Simulation summary

| crystal | space group | method | result |
|---|---|---|---|
| Sr5(PO4)3Br | P63/m | r2SCAN | electron mass (in the ab plane) 0.49 m_e; electron mass (along c) 0.41 m_e |
| RbMg2Zn2P3 | R-3m | r2SCAN | electron mass (in the ab plane) 0.096 m_e; electron mass (along c) 0.54 m_e |
| SrBiVO5 | P-1 | r2SCAN | electron mass (at 24° from [101]) 1.9 m_e; electron mass (at 22° from [110]) 4.1 m_e; electron mass (at 14° from [1−1−1]) 9.7 m_e |
| Ra3HfSn2O9 | P-3m1 | r2SCAN | electron mass (in the ab plane) 0.28 m_e; electron mass (along c) 0.34 m_e |
| BaGaAlO4 | C2 | r2SCAN | electron mass (at 5° from a) 0.41 m_e; electron mass (along b) 0.43 m_e; electron mass (at 5° from the normal to the ab plane) 0.48 m_e |
| Sr2BiRuO6 | C2/m | r2SCAN | electron mass (at 16° from the normal to the bc plane) 0.55 m_e; electron mass (along b) 0.87 m_e; electron mass (at 16° from c) 0.88 m_e |
| BaSeS2 | P-421m | r²SCAN+rVV10 | electron mass (in the ab plane) 0.60 m_e; electron mass (along c) 1.6 m_e |
| Ba3CeScS6 | R-3c | r²SCAN+rVV10 | electron mass (in the ab plane) 6.7 m_e; electron mass (along c) 0.96 m_e |
| MgTe | R-3m | r²SCAN+rVV10 | electron mass (in the ab plane) 0.32 m_e; electron mass (along c) 10 m_e |
| K4BiSc3O8 | R-3m | r2SCAN | electron mass (in the ab plane) 1.2 m_e; electron mass (along c) 1.2 m_e |
| Na4Ti5O12 | P-3 | r2SCAN | electron mass (in the ab plane) 1.8 m_e; electron mass (along c) 23 m_e |
| Zr2Pt2SnGe | Pm | r2SCAN | electron mass (along b) 0.96 m_e; electron mass (at 16° from c) 0.98 m_e; electron mass (at 16° from the normal to the bc plane) 0.99 m_e |
| CaC4O4 | I41/amd | r2SCAN | electron mass (in the ab plane) 3.2 m_e; electron mass (along c) 1.7 m_e |
| PON | Cc | r2SCAN | electron mass (at 15° from a) 0.66 m_e; electron mass (along b) 0.77 m_e; electron mass (at 15° from the normal to the ab plane) 1.5 m_e |
| HgCd2Te3 | Cmc21 | r²SCAN+rVV10 | electron mass (along c) 0.064 m_e; electron mass (along b) 0.070 m_e; electron mass (along a) 0.070 m_e |
| CdMnBr4 | R-3m | r²SCAN+U+rVV10 | electron mass (in the ab plane) 0.31 m_e; electron mass (along c) 0.38 m_e |
| Cs2RbAlSb2 | Ibam | r²SCAN+rVV10 | electron mass (along a) 0.16 m_e; electron mass (along b) 0.24 m_e; electron mass (along c) 0.25 m_e |
| P4S10 | P-1 | r²SCAN+rVV10 | electron mass (at 28° from the normal to the ab plane) 1.6 m_e; electron mass (at 22° from the normal to the ac plane) 3.2 m_e; electron mass (at 15° from a) 3.5 m_e |
| KDyW2O8 | C2/c | r2SCAN | electron mass (at 2° from [10−1]) 2.4 m_e; electron mass (at 22° from the normal to the ab plane) 3.6 m_e; electron mass (along b) 20 m_e |
| C18H18CoN4O6 | P-1 | r²SCAN+rVV10 | electron mass (along [110]) 1.9 m_e; electron mass (at 13° from [1−10]) 9.9 m_e; electron mass (at 6° from the normal to the ab plane) 19 m_e |
| CdIn2F4 | I4/mmm | r²SCAN+rVV10 | electron mass (in the ab plane) 0.21 m_e; electron mass (along c) 1.2 m_e |
| LuCuOS | P4/nmm | r2SCAN | electron mass (in the ab plane) 0.27 m_e; electron mass (along c) 0.50 m_e |
| Sr2IrNbO6 | P21/m | r2SCAN | electron mass (along [101]) 0.76 m_e; electron mass (along b) 1.1 m_e; electron mass (at 2° from [10−1]) 2.4 m_e |
| Ra2H2S | P-3m1 | r²SCAN+rVV10 | electron mass (in the ab plane) 0.67 m_e; electron mass (along c) 0.65 m_e |